Simulation summary

Formula, Space group, System, Theory, Remark, Result
α-Al2O3, -, "zinc-vacancy pair (Zn_Al–V_O), charge -1, atom: Al with 5 O at 1.80 to 2.00 Å, 2.0 Å from the defect", PBEsol ΔSCF on r2SCAN geometries, "such values missed their lab check, which had only other elements", Al 2p core-level shift relative to the perfect crystal -0.59 eV
wurtzite AlN, "P6_3mc, hexagonal", "yttrium-on-aluminum substitution, charge 0, atom: Al with 4 N at 1.89 to 1.95 Å, 4.9 Å from the defect", HSE06 ΔSCF on r2SCAN geometries, "such values missed their lab check, which had only other elements", Al 2p core-level shift relative to the perfect crystal 0.25 eV
Al2O3/SiO2 (IL)/Si(001), -, Al atom (bonded to 4 O at 1.74 to 1.79 Å; 4.3 Å into the amorphous Al2O3 from the SiO2/Al2O3 interface nearest the channel's upper face) in a stack, r2SCAN ΔSCF on HSE06 geometries, atoms' shifts narrowly missed their lab check; one small model of the interface; a final state kept from drawing electrons into an empty level; the frozen core made Al's shifts 12% off in test molecules, ΔE_B(Al 2p) referenced to the average line position inside the a-Al2O3 layer -0.08 eV
bilayer of a-Al2O3 on top of a-SiO2, -, Al atom (bonded to 4 O at 1.71 to 1.82 Å; 2.8 Å from the defect's centre; 3.0 Å into the amorphous Al2O3 from the interface) at an O vacancy with added H (charge +1; 0.3 Å into the amorphous Al2O3 from the interface) in a stack, HSE06 ΔSCF, atoms' shifts narrowly missed their lab check; one small model of the interface; includes a wider rearrangement of the stack; the frozen core made Al's shifts 12% off in test molecules, "Al 2p core-electron binding energy shift (ΔCEBE), zeroed at the interior average of the amorphous Al2O3 film without the defect 0.65 eV"
Al2O3/cation-terminated In0.5Ga0.5As(001), -, Al atom (bonded to 5 O at 1.79 to 1.91 Å; 5.5 Å into the amorphous Al2O3 from the interface) in a stack, PBEsol ΔSCF on HSE06 geometries, atoms' shifts narrowly missed their lab check; one small model of the interface; the alloy is an ordered stand-in; the frozen core made Al's shifts 12% off in test molecules, "ΔE_B(Al 2p) referenced to the average line position inside the a-Al2O3 layer -0.01 eV; Al 2p BE shift due to initial-state effects, relative to the average BE inside the a-Al2O3 layer -0.04 eV; total minus initial-state Al 2p core-level shift (both relative to the mean line inside the amorphous Al2O3) 0.03 eV"
Al2O3 on Al0.25Ga0.75N(0001), -, Al atom (bonded to 4 O at 1.74 to 1.79 Å; 2.2 Å from the defect's centre; 4.8 Å into the amorphous Al2O3 from the interface at the Ga face (0001) of Al0.25Ga0.75N) at an O vacancy (charge +2; 3.9 Å into the amorphous Al2O3 from the interface at the N face (000-1) of Al0.25Ga0.75N) in a stack, HSE06 ΔSCF, atoms' shifts narrowly missed their lab check; one small model of the interface; the glass has partly ordered; includes a wider rearrangement of the stack; atoms move off their sites; the frozen core made Al's shifts 12% off in test molecules, "ΔBE (Al 2p, same atom, with defect minus without) 0.90 eV"
c-Si, -, "aluminum-oxygen pair (Al_Si–O_i), charge -1, atom: Al with 1 O at 1.69 Å and 3 Si at 2.40 Å, part of the defect", HSE06 ΔSCF on r2SCAN geometries, "such values missed their lab check, which had only other elements; one k-point can split like atoms by about 0.3 eV", ΔE_B(Al 2p) relative to Al_Si (q = -1) 0.08 eV
bilayer of a-Al2O3 on top of a-InGaZnO4, -, Al atom (bonded to 6 O at 1.85 to 2.04 Å; 2.5 Å into the amorphous Al2O3 from the interface) in a stack, r2SCAN ΔSCF on HSE06 geometries, atoms' shifts narrowly missed their lab check; one small model of the interface; the frozen core made Al's shifts 12% off in test molecules, ΔE_B(Al 2p) referenced to the average line position inside the a-Al2O3 layer -0.14 eV
wurtzite GaN, "P6_3mc, hexagonal", "aluminum-hydrogen pair (Al_Ga–H_i), charge +1, atom: Al with 4 N at 1.87 to 1.90 Å, part of the defect", PBEsol ΔSCF on r2SCAN geometries, "such values missed their lab check, which had only other elements", ΔE_B(Al 2p) relative to Al_Ga (q = 0) 0.38 eV
Al2O3/GaAs(001) stack (Ga-terminated substrate), -, Al atom (bonded to 6 O at 1.78 to 2.25 Å; 4.3 Å into the amorphous Al2O3 from the interface) in a stack, r2SCAN ΔSCF on HSE06 geometries, atoms' shifts narrowly missed their lab check; one small model of the interface; the frozen core made Al's shifts 12% off in test molecules, ΔE_B(Al 2p) referenced to the average line position inside the a-Al2O3 layer -0.20 eV
amorphous Al2O3 on monolayer MoS2, -, Al atom (bonded to 1 F at 1.66 Å and 3 O at 1.74 to 1.81 Å; bonded to the added F; 1.9 Å into the amorphous Al2O3 from the interface) at an O dangling bond (backed by one Al) with F in place of the O (charge 0; 0.8 Å into the amorphous Al2O3 from the interface) in a stack, r2SCAN ΔSCF on HSE06+D3(BJ) geometries, atoms' shifts narrowly missed their lab check; one small model of the interface; the frozen core made Al's shifts 12% off in test molecules, "Al 2p core-electron binding energy shift (ΔCEBE), zeroed at the interior average of the amorphous Al2O3 film without the defect 0.84 eV"
TiN(001)/amorphous Al2O3/TiN(001) with an excess of 5.2 O atoms nm⁻², -, Al atom (bonded to 4 O at 1.72 to 1.92 Å; 2.7 Å from the defect's centre; 5.3 Å into the amorphous Al2O3 from the electrode's outer plane) at an O vacancy (3.8 Å into the amorphous Al2O3 from the electrode's outer plane) in a stack, r2SCAN ΔSCF, "atoms' shifts narrowly missed their lab check; one small model of the interface; the stack has a lower, rebuilt form; the frozen core made Al's shifts 12% off in test molecules", "ΔBE (Al 2p, same atom, with defect minus without) 0.62 eV"